First-principles data

| Formula | Symmetry | System | Method | Result |
|---|---|---|---|---|
| COSe | R3m | at 2 GPa | r²SCAN+D3(BJ) | hole mass (harmonic mean over directions) 1.776 m_e |
| Sc₄SnTe₃ | #221 | in the Sc₄GeTe₃ lattice | GGA-PBEsol | Poisson's ratio (Hill average) 0.297; longitudinal speed of sound in a polycrystal 4.776 km/s; transverse speed of sound in a polycrystal 2.564 km/s; elastic Debye temperature 298.0 K |